DFT results

GGA-PBEsol run on RuIr₂Al₂Si (P4mm) finished: K0 = 251 GPa
r²SCAN run on Na₂PdPtCuAg (P1̄), (100) facet (remark: on (100), O next to Ag and Na, H to Pt) finished: r2SCAN E_act for H₂O_ads dissociation = 0.48 eV, DFT-r2SCAN transition-state energy for bond cleavage in H₂O = -0.17 eV
r²SCAN run on Nb2N3 (Pnma) finished: magnetic moment = 0.00 μB/atom
the study of a defect (r²SCAN, against HSE06's band edges) run on rhombohedral YOF, sodium at an interstitial site finished: formation energy of the defect with the Fermi level at mid-gap, under growth conditions that favour it = 0.14 eV, interstitial incorporation energy of sodium from its elemental phase, with the Fermi level at the centre of the band gap = 0.14 eV